Q: What does r2SCAN give for a Ga atom (neighbours O at 1.81, 1.83 and 1.85 Å; H at 1.67 Å; nearest metal Ga at 2.83 Å; 1.67 Å from the defect) at an O vacancy holding two H (charge +2; as one H on metal and a hydroxyl; the missing O was bonded to 3 Ga; nearest metals Ga at 1.8 Å, Ga at 1.8 Å, Ga at 2.5 Å, Ga at 3.3 Å and Ga at 3.4 Å) in non-crystalline Ga-Zn oxide of metal composition Ga:Zn = 5:1 (remark: such values missed their lab check; a learned potential made the glass)?
A: The ⁷¹Ga quadrupole coupling constant (C_Q) is -15.6 MHz and the electric field gradient asymmetry parameter is 0.11.

Task: estimate the LAK on r²SCAN geometries result for a Ga atom (bonded to 4 O at 1.84 to 1.88 Å) (the lower in coupling of 2 such) in amorphous In-Ga oxide (In:Ga = 1:5) (defect-free, quenched sample 6) (remark: such values missed their lab check; a learned potential made the glass).
Answer: ⁷¹Ga quadrupole coupling constant (C_Q) 9.4 MHz

Task: estimate the LAK on r²SCAN geometries result for a Ga atom (bonded to 4 O at 1.82 to 1.88 Å) (the higher in coupling of 2 such) in amorphous Ga-Zn oxide (Ga:Zn = 1:5) (defect-free, quenched sample 7) (remark: such values missed their lab check; a learned potential made the glass).
Answer: ⁷¹Ga quadrupole coupling constant (C_Q) 13.4 MHz

Task: estimate the HSE06 on r²SCAN geometries result for a Ga atom (bonded to 4 O; 2.66 Å from the defect) at an O vacancy holding two H (charge +2; as one H on metal and a hydroxyl; the missing O was bonded to 1 In, 1 Ga and 1 Zn; nearest metals Ga at 2.1 Å, Zn at 2.2 Å, In at 2.7 Å, Ga at 2.8 Å and Zn at 3.1 Å) in amorphous In-Ga-Zn oxide (In:Ga:Zn = 1:4:1) (remark: such values missed their lab check; a learned potential made the glass).
Answer: ⁷¹Ga quadrupole coupling constant (C_Q) 27.3 MHz

Q: What does LAK on r²SCAN geometries give for a Ga atom (bonded to 4 O; 3.36 Å from the defect) at an O vacancy holding two H (charge +2; as one H on metal and a hydroxyl; the missing O was bonded to 2 Ga and 1 Zn; nearest metals Ga at 1.7 Å, Ga at 1.9 Å, Zn at 2.3 Å, Zn at 2.7 Å and Ga at 3.4 Å) in non-crystalline Ga-Zn oxide of metal composition Ga:Zn = 1:1 (remark: such values missed their lab check; a learned potential made the glass)?
A: The ⁷¹Ga quadrupole coupling constant (C_Q) is 23.9 MHz.

Task: estimate the LAK on r²SCAN geometries result for a Ga atom (bonded to 4 O and 1 H; to 4 O without the defect; 1.75 Å from the defect) at an O vacancy with one H 3.9 Å away (charge -1; as H on metal; the missing O was bonded to 1 In, 2 Ga and 1 Zn; the metals nearest to the vacant site are Ga at 1.8 Å, In at 2.0 Å, In at 2.2 Å, Zn at 2.5 Å and In at 3.2 Å) in amorphous In-Ga-Zn oxide (In:Ga:Zn = 1:2:1) (remark: such values missed their lab check; a learned potential made the glass; the structure isn't a minimum in HSE06; metals trap two of the electrons, and in HSE06 such forms are almost never as stable as charge +1).
Answer: ⁷¹Ga quadrupole coupling constant (C_Q) 11.8 MHz

Q: What does HSE06 on r²SCAN geometries give for a Ga atom (bonded to 4 O; 3.59 Å from the defect) at an O vacancy with one H 2.5 Å away (charge -1; as H on metal; the missing O was bonded to 3 In; the metals nearest to the vacant site are In at 1.6 Å, In at 1.9 Å, In at 2.2 Å, Ga at 3.2 Å and In at 3.5 Å) in non-crystalline In-Ga oxide of metal composition In:Ga = 1:1 (remark: such values missed their lab check; a learned potential made the glass; metals trap two of the electrons, and in HSE06 such forms are almost never as stable as charge +1)?
A: The ⁷¹Ga quadrupole coupling constant (C_Q) is -14.8 MHz.

Task: estimate the r²SCAN with semicore states result for a Ga atom (bonded to 4 O at 1.82 to 1.88 Å) in amorphous indium gallium zinc oxide with an atomic ratio of In:Ga:Zn = 1:1:2 (non-defective cell, melt-quench realization 8) (remark: such values missed their lab check; a learned potential made the glass).
Answer: ⁷¹Ga quadrupole coupling constant (C_Q) -18.8 MHz

Task: estimate the HSE06 on r²SCAN geometries result for a Ga atom (bonded to 4 O; to 5 O without the defect; 2.03 Å from the defect) at an O vacancy (charge +2; the missing O was bonded to 3 Ga; nearest metals Ga at 1.9 Å, Ga at 1.9 Å, Ga at 2.0 Å, Ga at 3.1 Å and Ga at 3.2 Å) in amorphous-phase Ga2O3 (remark: such values missed their lab check; a learned potential made the glass).
Answer: ⁷¹Ga quadrupole coupling constant (C_Q) 17.2 MHz

Q: What does r2SCAN give for a Ga atom (bonded to 5 O; to 4 O without the defect; 2.51 Å from the defect) at interstitial H (charge -1; as a hydroxyl; nearest metals Ga at 2.3 Å, Ga at 2.5 Å, In at 2.5 Å, Ga at 2.9 Å and In at 3.0 Å) in non-crystalline In-Ga oxide of metal composition In:Ga = 1:2 (remark: such values missed their lab check; a learned potential made the glass; metals trap two of the electrons, and in HSE06 such forms are almost never as stable as charge +1; includes a lasting rearrangement of the glass)?
A: The ⁷¹Ga quadrupole coupling constant (C_Q) is -18.3 MHz and the electric field gradient asymmetry parameter is 0.76.

Q: What does HSE06 on r²SCAN geometries give for a Ga atom (bonded to 4 O; 2.99 Å from the defect) at an O vacancy holding two H (charge +2; as one H on metal and a hydroxyl; the missing O was bonded to 2 Ga and 1 Zn; nearest metals Ga at 1.8 Å, Ga at 1.9 Å, Zn at 3.2 Å, Ga at 3.4 Å and Ga at 3.5 Å) in non-crystalline Ga-Zn oxide of metal composition Ga:Zn = 2:1 (remark: such values missed their lab check; a learned potential made the glass)?
A: The ⁷¹Ga quadrupole coupling constant (C_Q) is -30.3 MHz.

Task: estimate the r2SCAN result for a Ga atom (bonded to 4 O; 3.87 Å from the defect) at interstitial H (charge -1; as H on metal; nearest metals Zn at 1.9 Å, In at 1.9 Å, Zn at 2.1 Å, Zn at 2.2 Å and In at 3.4 Å) in amorphous indium gallium zinc oxide with an atomic ratio of In:Ga:Zn = 2:1:3 (remark: such values missed their lab check; a learned potential made the glass; usually not the lowest form at this charge; includes a lasting rearrangement of the glass).
Answer: ⁷¹Ga quadrupole coupling constant (C_Q) 16.3 MHz and electric field gradient asymmetry parameter 0.72

Q: What does LAK on r²SCAN geometries give for a Ga atom (bonded to 4 O at 1.84 to 1.89 Å) in amorphous indium gallium zinc oxide with an atomic ratio of In:Ga:Zn = 2:1:2 (non-defective cell, melt-quench realization 5) (remark: such values missed their lab check; a learned potential made the glass)?
A: The ⁷¹Ga quadrupole coupling constant (C_Q) is 27.0 MHz.

Task: estimate the r²SCAN with semicore states result for a Ga atom (bonded to 4 O at 1.81 to 1.88 Å) (the 3rd highest in coupling of 3 such) in amorphous indium gallium zinc oxide with an atomic ratio of In:Ga:Zn = 1:3:2 (non-defective cell, melt-quench realization 6) (remark: such values missed their lab check; a learned potential made the glass).
Answer: ⁷¹Ga quadrupole coupling constant (C_Q) 12.5 MHz

Q: What does LAK on r²SCAN geometries give for a Ga atom (with a share of the trapped electrons; neighbours O at 1.93, 1.94 and 2.00 Å; nearest metal In at 2.66 Å; 2.24 Å from the defect) at an O vacancy holding one H (charge -1; as H on metal; the missing O was bonded to 2 In and 1 Ga; nearest metals In at 2.0 Å, Ga at 2.2 Å, In at 2.3 Å, In at 3.4 Å and Ga at 3.6 Å) in amorphous indium gallium zinc oxide with an atomic ratio of In:Ga:Zn = 3:1:1 (remark: such values missed their lab check; a learned potential made the glass; metals trap two of the electrons, and in HSE06 such forms are almost never as stable as charge +1)?
A: The ⁷¹Ga quadrupole coupling constant (C_Q) is 15.5 MHz and the electric field gradient asymmetry parameter is 0.16.

Q: What does LAK on r²SCAN geometries give for a Ga atom (bonded to 5 O; 3.72 Å from the defect) at an O vacancy (charge +2; the missing O was bonded to 3 In and 1 Ga; nearest metals In at 2.0 Å, In at 2.0 Å, Ga at 2.2 Å, In at 2.6 Å and Ga at 3.7 Å) in non-crystalline In-Ga oxide of metal composition In:Ga = 3:1 (remark: such values missed their lab check; a learned potential made the glass)?
A: The ⁷¹Ga quadrupole coupling constant (C_Q) is 5.3 MHz.

Q: What does HSE06 on r²SCAN geometries give for a Ga atom (bonded to 4 O; 3.24 Å from the defect) at interstitial H (charge -1; as H on metal; nearest metals Zn at 1.7 Å, Ga at 1.7 Å, Zn at 2.7 Å, Zn at 3.0 Å and Zn at 3.1 Å) in non-crystalline Ga-Zn oxide of metal composition Ga:Zn = 1:2 (remark: such values missed their lab check; a learned potential made the glass; usually not the lowest form at this charge)?
A: The ⁷¹Ga quadrupole coupling constant (C_Q) is 17.4 MHz.

Task: estimate the HSE06 on r²SCAN geometries result for a Ga atom (bonded to 4 O; 3.38 Å from the defect) at interstitial H (charge +1; as a hydroxyl; nearest metals Ga at 2.5 Å, In at 2.6 Å, Ga at 2.7 Å, In at 2.9 Å and Ga at 2.9 Å) in amorphous indium gallium zinc oxide with an atomic ratio of In:Ga:Zn = 2:3:1 (remark: such values missed their lab check; a learned potential made the glass; the sign means little, as η is near 1).
Answer: ⁷¹Ga quadrupole coupling constant (C_Q) 13.0 MHz

Task: estimate the LAK on r²SCAN geometries result for a Ga atom (bonded to 4 O; to 5 O without the defect; 2.57 Å from the defect) at an O vacancy (charge 0; the missing O was bonded to 1 In and 2 Ga; nearest metals In at 1.7 Å, Ga at 1.8 Å, Ga at 2.6 Å, Ga at 3.1 Å and In at 3.8 Å) in amorphous indium gallium zinc oxide with an atomic ratio of In:Ga:Zn = 3:2:1 (remark: such values missed their lab check; a learned potential made the glass).
Answer: ⁷¹Ga quadrupole coupling constant (C_Q) 28.8 MHz